DFT results

ωB97X-D3(BJ) run on gaseous SnH3(NHMe), name: trihydrido(methylamido)tin finished: largest H-Sn-N angle = 111 degrees